formula  system  theory  remark  result
bare Si(100) p(2×2) surface with tilted dimers  Cl atom (bonded to Si of the surface; 1.7 Å above the adsorbate-free surface's top heavy atom; one of 2 alike) of reacted InCl3 (split into In (on Si) and 3 × Cl (on Si)), coverage 0.85 × 10¹⁴ cm⁻²  PBEsol ΔSCF on r2SCAN+rVV10 geometries  its lab check passed, but had no case like this; other products may be lower  chlorine 2p3/2 ionisation energy referred to the adsorbate-free surface's vacuum level after calibration against a single measured line 204.00 eV
gas-phase reaction SiH2(py) → SiH2 + pyridine  py: pyridine  a collision-limit estimate on CCSD(T)//PBE0-D3(BJ)  not checked against measurements  log10(k∞,max/s⁻¹) at 200 °C 3.8; log10(k∞,max/s⁻¹) at 300 °C 6.2; log10(k∞,max/s⁻¹) at 400 °C 7.9
free pair of neutral boron atoms  different orbitals for different spins, lowest state found  scalar-relativistic r2SCAN  -  net number of unpaired electrons at 0.05 Å 0.00; net number of unpaired electrons at 0.07 Å 0.00; net number of unpaired electrons at 0.1 Å 0.00; net number of unpaired electrons at 0.125 Å 0.00; net number of unpaired electrons at 0.15 Å 0.00; net number of unpaired electrons at 0.2 Å 0.00
aqueous equilibrium [TeO(OH)5]⁻ + C2H2O4 ⇌ [TeO(C2O4)(OH)3]⁻ + 2 H2O  ligand, in any protonation state: oxalate  ωB97M-V/C-PCM//B3LYP-D4 with no outer waters  not checked against measurements, and ωB97M-V/SMD's mean absolute error on binding constants is 8.1 log units  log10(Keq) at T = 25 °C 7.2
reaction [Ga(H2O)6]³⁺ + CH5N ⇌ [Ga(CH5N)(H2O)5]³⁺ + H2O in aqueous solution  ligand, in any protonation state: methylamine  PBE0-D3(BJ)/SMD//B3LYP-D4 with 12 explicit outer waters  the same calculation in ωB97M-V/SMD missed its lab check; the method's mean absolute error on like measurements is 2.2 log units  log10 of the complex formation constant at 25 °C 7.0
SiI3OCH3* on Si-terminated NbSi2(10-12)  -  rev-vdW-DF2  this method missed its lab check  energy of adsorption (negative = exothermic) -0.82 eV; formation energy referenced to gas-phase CH4, H2O, SiH4, HI and H2 -2.58 eV
bare Ru(0001) vs. a-HfO2 (6.7 OH/nm²)  initial uptake of tetrakis(tert-butoxo)hafnium after the inhibitor (dimethylamino)trimethylsilane (100 Pa; a layer with a one-molecule gap in each cell wherever it stays), precursor partial pressure 10 Pa  transition-state theory on optB88-vdW//r2SCAN+rVV10 (no better than guessing on published processes)  r2SCAN+rVV10 missed its lab check on sticking probabilities; first steps on ideal surfaces, not a film's selectivity; one patch of a glass that a learned potential made; the limits are for a further step that takes 1 s or no time; this approach missed its lab check on selectivity; uptake on HfO2 is rough; uptake on Ru(0001) may be too high  lower limit of log_10[R_uptake(Ru(0001))/R_uptake(HfO2)] at 150 °C 0.0; maximum log10 ratio of uptake rates, Ru(0001) over HfO2, at 150 °C (upper bound) 9.5
[Ru(C3H4N2)(OH)(H2O)4]⁺(aq)  octahedral, singlet, ligand bound by 1 ring N, protonated at ring N; ligand, in any protonation state: pyrazole  B3LYP-D4/C-PCM with 12 explicit outer waters  -  Ru–N(ligand ring) bond length (mean) 2.019 Å; average ruthenium–hydroxide bond distance 2.116 Å; average Ru–Ow bond distance 2.173 Å; number of H-bonds donated by the solute to the outer waters 10; H-bond count with outer waters (solute as acceptor) 6